Calculated properties

gaseous SiH2Et⁻, singlet, anion of: ethyldihydridosilicon | ωB97X-D3(BJ) | Si-H distance (center to ligand) 1.545 Å | Si-C distance (center to ligand) 1.956 Å | C-Si-H angle 97 degrees | H-Si-H angle 95 degrees
second transition state in the aqueous cleavage of the Si-H bond of Si(GeH3)2(SiH3)-H (a cluster model of SiGe) by OH⁻, 3 further explicit waters, etchant at 1 mol/L, associative path; at this point: Si-H breaks | B3LYP-D4/C-PCM | Si-H distance (bond to the leaving group) 2.296 Å | magnitude of the imaginary frequency 158 cm-1
second transition state in the aqueous cleavage of the Si-H bond of SiH(SiH3)2-H (a cluster model of silicon) by OH⁻, 3 further explicit waters, etchant at 1 mol/L, associative path; at this point: Si-H breaks | B3LYP-D4/C-PCM | Si-H distance (bond to the leaving group) 2.543 Å | magnitude of the imaginary frequency 138 cm-1
gaseous SiH3(OCH2CF3), name: (2,2,2-trifluoroethoxy)silane | ωB97X-D3(BJ) | Si-H distance (center to ligand) 1.480 Å | Si-O distance 1.658 Å | smallest H-Si-H angle 110 degrees | largest H-Si-H angle 111 degrees | smallest H-Si-O angle 106 degrees | largest H-Si-O angle 112 degrees
gaseous SiH2(NMe3), name: dihydrido(trimethylamine)silicon | ωB97X-D3(BJ) | Si-H distance (center to ligand) 1.528 Å | Si-N distance 2.017 Å | H-Si-H angle 95 degrees | H-Si-N angle 90 degrees
gaseous SiHClBr2⁻, doublet, anion of: dibromochlorosilane | ωB97X-D3(BJ) | Si-H distance 1.486 Å | Si-Cl distance 2.114 Å | Si-Br distance (center to ligand) 2.445 Å | Br-Si-Br angle 156 degrees | Br-Si-Cl angle 99 degrees | Br-Si-H angle 95 degrees
first transition state in the aqueous oxidation of the Si-H bond of Si(OSiH3)2(SiH3)-H (a cluster model of silicon's native oxide) by peracetic acid, 3 further explicit waters, etchant at 1 mol/L, multistep oxidation; at this point: Si-O forms and 2 H transfers | B3LYP-D4/C-PCM | Si-H distance (bond to the leaving group) 1.487 Å | magnitude of the imaginary frequency 474 cm-1 | Si-O distance (forming bond) 1.942 Å | angle between the forming bond and the bond to the leaving group 78 degrees
gas-phase insertion pathway from SiH(CH3)3 + SiH2 to CH3Si(CH3)2SiH3 | ωB97X-D3(BJ) | Si-H distance (broken bond, in the product) 3.19 Å | Si-H Mayer bond order (broken bond, in the product) 0.00 | Si-Si distance (new bond in the product) 2.33 Å | Si-Si Mayer bond order (new bond in the product) 0.93 | Si-H distance (new bond in the product) 1.49 Å | Si-H Mayer bond order (new bond in the product) 0.95
bimolecular gas-phase addition step SiH4 + MoOCl3 → MoH(SiH3O)Cl3 | ωB97X-D3(BJ) | Si-H distance (broken bond, in the product) 4.57 Å | Si-H Mayer bond order (broken bond, in the product) 0.00 | Mo-H distance (new bond in the product) 1.65 Å | Mo-H Mayer bond order (new bond in the product) 0.93 | Si-O distance (new bond in the product) 1.69 Å | Si-O Mayer bond order (new bond in the product) 0.90
the first transition state in the aqueous cleavage of the Si-H bond of Si(OSiH3)3-H (a cluster model of silicon's native oxide) by OH⁻ with N(CH3)4⁺, 3 further explicit waters, etchant at 1 mol/L, its parts already together, associative path; at this point: Si-O forms | B3LYP-D4/C-PCM | Si-H distance (bond to the leaving group) 1.461 Å | magnitude of the imaginary frequency 90 cm-1 | Si-O distance (forming bond) 2.604 Å | angle between the forming bond and the bond to the leaving group 74 degrees
initial complex formed between IrCl(CO)2 and SiH2Cl2 in the gas phase before the oxidative-addition step that yields IrH(SiHCl2)Cl(CO)2, spin-zero state | ωB97X-D3(BJ) | Si-H distance (bond that the reaction breaks) 1.46 Å | Si-H Mayer bond order (bond that the reaction breaks) 0.95 | Ir-Si distance (bond that the reaction forms) 3.66 Å | Ir-Si Mayer bond order (bond that the reaction forms) 0.00 | Ir-H distance (bond that the reaction forms) 4.01 Å | Ir-H Mayer bond order (bond that the reaction forms) 0.00
intermediate in the aqueous oxidation of the Si-H bond of SiHF2-H by H2O2, 3 further explicit waters, etchant at 1 mol/L, multistep oxidation; at this point: adduct | B3LYP-D4/C-PCM | Si-H distance (bond to the leaving group) 1.484 Å | Si-O distance (new bond) 1.845 Å | angle between the new bond and the bond to the leaving group 82 degrees
first transition state in the aqueous oxidation of the Si-H bond of Si(OSiH3)3-H (a cluster model of silicon's native oxide) by HOCl, 3 further explicit waters, etchant at 1 mol/L, multistep oxidation; at this point: Si-O forms and H transfer | B3LYP-D4/C-PCM | Si-H distance (bond to the leaving group) 1.469 Å | magnitude of the imaginary frequency 345 cm-1 | Si-O distance (forming bond) 2.122 Å | angle between the forming bond and the bond to the leaving group 80 degrees
first transition state in the aqueous oxidation of the Si-H bond of Si(SiH3)3-H (a cluster model of silicon) by HO2⁻, 3 further explicit waters, etchant at 1 mol/L, multistep oxidation; at this point: Si-O forms | B3LYP-D4/C-PCM | Si-H distance (bond to the leaving group) 1.544 Å | magnitude of the imaginary frequency 73 cm-1 | Si-O distance (forming bond) 2.207 Å | angle between the forming bond and the bond to the leaving group 177 degrees
gas-phase oxidative addition WCp2 + SiH4 → WH(SiH3)Cp2 | ωB97X-D3(BJ) | Si-H distance (broken bond, in the product) 2.50 Å | Si-H Mayer bond order (broken bond, in the product) 0.03 | W-Si distance (new bond in the product) 2.52 Å | W-Si Mayer bond order (new bond in the product) 0.95 | W-H distance (new bond in the product) 1.71 Å | W-H Mayer bond order (new bond in the product) 0.84
intermediate in the aqueous cleavage of the Si-H bond of Si(GeH3)(OH)2-H (a cluster model of SiGe) by HF, 3 further explicit waters, etchant at 1 mol/L, associative path; at this point: adduct | B3LYP-D4/C-PCM | Si-H distance (bond to the leaving group) 1.489 Å | Si-F distance (new bond) 1.776 Å | angle between the new bond and the bond to the leaving group 88 degrees
SiH(GeH3)F-H (solvent: water), before reaction begins at the bond denoted by the dash | B3LYP-D4/C-PCM | Si-H distance (bond to the leaving group) 1.482 Å
gas-phase ligand-exchange reaction SiHCl3 + BH3 → SiH2Cl2 + BH2Cl | ωB97X-D3(BJ) | Si-H distance (new bond in the first product) 1.47 Å | Si-H Mayer bond order (new bond in the first product) 0.94 | Hirshfeld charge on the Si in the first product 0.35 e
transition state in the aqueous cleavage of the Si-H bond of Si(SiH3)3-H (a cluster model of silicon) by HF with acetic acid, 3 further explicit waters, etchant at 1 mol/L, its parts already together, direct path with no adduct; at this point: Si-F forms, Si-H breaks and 5 H transfers | B3LYP-D4/C-PCM | Si-H distance (bond to the leaving group) 1.814 Å | magnitude of the imaginary frequency 601 cm-1 | Si-F distance (forming bond) 1.792 Å | angle between the forming bond and the bond to the leaving group 178 degrees
third transition state in the aqueous cleavage of the Si-H bond of Si(GeH3)F2-H (a cluster model of SiGe) by F⁻, 3 further explicit waters, etchant at 1 mol/L, associative path; at this point: Si-F forms | B3LYP-D4/C-PCM | Si-H distance (bond to the leaving group) 1.487 Å | magnitude of the imaginary frequency 135 cm-1 | Si-F distance (forming bond) 2.408 Å | angle between the forming bond and the bond to the leaving group 173 degrees
intermediate in the aqueous oxidation of the Si-H bond of Si(OH)3-H by HO2⁻, 3 further explicit waters, etchant at 1 mol/L, multistep oxidation; at this point: adduct | B3LYP-D4/C-PCM | Si-H distance (bond to the leaving group) 1.497 Å